Calculated properties

compound	system	theory	remark	result
reaction Ir(CH2CHCHCH2)(Cp)* + O* → Ir(Cp)* + CH2CHCHCH2O* on Ir(211) precovered with 7.7 O per nm²	1.82 nm² surface supercell	harmonic transition-state theory on RPBE//rev-vdW-DF2	the barrier may be too high, as the path starts above the reactants' lowest state; the barrier may be too low, as DFT didn't follow the whole path; DFT didn't follow the whole path; may be too fast, as any rise to the separated fragments isn't counted	log10 of the forward rate constant in s⁻¹ (200 °C, per site at unit coverages) -3.5; log10 of the forward rate constant in s⁻¹ (300 °C, per site at unit coverages) -0.4; log10 of the forward rate constant in s⁻¹ (400 °C, per site at unit coverages) 1.7
reaction Ru(dmbd)(CO)3* + O* → Ru(CO)3* + CH3C(CH2)C(CH3)CH2O* on Ru(10-15) precovered with 5.9 O per nm²	1.69 nm² cell, dmbd: 2,3-dimethylbutadiene	harmonic transition-state theory on rev-vdW-DF2	this method missed its lab check on clean surfaces' barriers; the layer rearranges into a higher form than its reference, and a lower one may exist; the search may have missed a lower arrangement of the layer; only an estimate, as no saddle converged; may be too fast, as any rise to the separated fragments isn't counted	log10 of the forward rate constant in s⁻¹ (200 °C, per site at unit coverages) -6.0; log10 of the forward rate constant in s⁻¹ (300 °C, per site at unit coverages) -2.0; log10 of the forward rate constant in s⁻¹ (400 °C, per site at unit coverages) 0.9
decomposition of adsorbed Al(CH₃)Cl to adsorbed AlCl and adsorbed CH₃ on the Rh(100) surface	-	harmonic transition-state theory on RPBE//rev-vdW-DF2	the saddle is mainly another motion than the bond's breaking	log10 of the forward rate constant in s⁻¹ (200 °C) 8.2; log10 of the forward rate constant in s⁻¹ (300 °C) 8.8; log10 of the forward rate constant in s⁻¹ (400 °C) 9.2; log10 of the backward rate constant in s⁻¹ (300 °C, per site at unit coverages) 5.2
decomposition of Mo(PF₃)₆* to Mo(PF₃)₅* + PF₃* on t-MoSi₂(112) with Si termination and a precoverage of 2.4 Cl/nm²	1.65 nm² surface supercell	harmonic transition-state theory on RPBE//rev-vdW-DF2	may be too fast, as any rise to the separated fragments isn't counted; the reactant is unbound in this method, so this means little	log10 of the forward rate constant in s⁻¹ (200 °C) -3.5; log10 of the forward rate constant in s⁻¹ (300 °C) -0.5; log10 of the forward rate constant in s⁻¹ (400 °C) 1.6
MoOCl₃* → MoCl₃* + O* on Mo(110) precovered with 8.0 Cl/nm²	1.12 nm² surface supercell	harmonic transition-state theory on optB88-vdW//rev-vdW-DF2	the same calculation in rev-vdW-DF2 missed its lab check on clean surfaces' barriers; the layer rearranges into a higher form than its reference, and a lower one may exist; may be too fast, as any rise to the separated fragments isn't counted	log10 of the forward rate constant in s⁻¹ (200 °C) 3.8; log10 of the forward rate constant in s⁻¹ (300 °C) 5.4; log10 of the forward rate constant in s⁻¹ (400 °C) 6.5; log10 of the reaction probability per collision from the gas (300 °C, if the layer doesn't block it) -7.3
CH₃CNC(CH)CH₂* dissociating to CH₂C(CH)N* + CH₃C* on Al/Cu-terminated θ-CuAl₂ (101)	-	harmonic transition-state theory on optB88-vdW//rev-vdW-DF2	the same calculation in rev-vdW-DF2 missed its lab check on barriers; the surface itself rearranges	log10 of the forward rate constant in s⁻¹ (200 °C) 3.6; log10 of the forward rate constant in s⁻¹ (300 °C) 5.1; log10 of the forward rate constant in s⁻¹ (400 °C) 6.2
Si₃H₈(ads) → SiH₃SiHSiH₃(ads) + H(ads) on acac-precovered (1.9 nm⁻²) Ni/Si-terminated NiSi(111)	1.54 nm² cell, acac: acetylacetonate	harmonic transition-state theory on RPBE//rev-vdW-DF2	an adsorbed state may be short-lived; the reactant is unbound in this method, so this means little	log10 of the forward rate constant in s⁻¹ (200 °C) 8.5; log10 of the forward rate constant in s⁻¹ (300 °C) 9.2; log10 of the forward rate constant in s⁻¹ (400 °C) 9.7
Co(CH₂CHCH₂)(CO)₃* → Co(CH₂CHCH₂)(CO)₂* + CO* on Co-precovered, Si-terminated CoSi₂(111) (6.1 Co/nm²)	1.49 nm² surface supercell	harmonic transition-state theory on RPBE//rev-vdW-DF2	a bond is so stretched that an adsorbate may be little more than its pieces; the barrier may be far too high, as the path may not begin at the reactant's lowest pose; may be too fast, as any rise to the separated fragments isn't counted	log10 of the forward rate constant in s⁻¹ (200 °C) 5.6; log10 of the forward rate constant in s⁻¹ (300 °C) 6.7; log10 of the forward rate constant in s⁻¹ (400 °C) 7.6